First-principles data

Within RPBE at r²SCAN's lattice, the (Zn_Ga + B_Ga) complex in zinc-blende GaAs (q = -1, point group Cs) is found to have a mean B–As distance over 4 neighbors of the defect B atom in a 64-site cell with one k-point of 2.159 Å.